Computed values

crystal & space group & case & functional & result & expt. \\
\hline
SnO$_{2}$ & #152 & (0001) facet, t$_{film}$ = 8.5 Å & DFT-PBE & calculated smallest direct gap 1.838 eV & SnO2 (P42/mnm): band gap 3.6 eV (n-type) \\
CdLi$_{3}$Na$_{3}$Br$_{8}$ & #12 & neutral Cd-on-Na antisite (CdNa) (site 1 of 2), 30-site supercell & DFT-PBEsol & mean outward shift of the defect site's first shell of neighbours 0.040 Å; largest shift of a host atom 0.060 Å & - \\
rhombohedral GeBiSbTe4 & R3m & free-standing 2D crystal, 2-layer-thick film & r²SCAN+rVV10 & mean distance to the nearest neighbour 2.983 Å; height between the outermost atoms 25.34 Å; mean spacing of the layers 14.20 Å & - \\
ZnCdGe2As4 & I-4 & - & DFT-PBEsol & calculated band gap 0.00 eV & - \\
anti-CdCl2-type Y$_{2}$C & - & (11$\bar{2}$0) facet, t$_{film}$ = 5.3 Å & DFT-PBEsol & surface energy 1.51 J/m2 & - \\
NaI & #225 & (110) facet, t$_{film}$ = 11.3 Å & DFT-r2SCAN & mean distance to the nearest neighbour 3.139 Å; distance between the film's outermost nuclei 9.231 Å; shortest distance between two atoms 3.072 Å & - \\
InSc$_{2}$N$_{3}$ & #11 & (100) facet, t$_{film}$ = 5.5 Å & DFT-PBEsol & calculated band gap 0.00 eV & - \\
Fe3Ge & Pm-3m & neutral Fe vacancy, 32-atom cell & DFT-PBEsol & mean outward shift of the defect site's first shell of neighbours -0.034 Å; largest shift of a host atom 0.053 Å & - \\